At the RPBE//r2SCAN+rVV10 level, the etch step (*Si)(*SiH)2SiH + H2O(g) → (*Si)(*SiH)2Si(OH) + H2(g) (H2O replacing H) on H-terminated Si(110) (one H per surface Si atom) (periodic slab with a lateral area of 1.25 nm²) (remark: not checked against measurements) shows a reactant adsorption energy (negative if bound) of 0.05 eV, a reaction energy ΔE<sub>r</sub> (free reactants → free products) of -0.37 eV, a ΔE<sub>rxn</sub> from isolated reactants to adsorbed products (before desorption) of -0.35 eV and a desorption energy E<sub>des</sub> of the volatile product of -0.02 eV.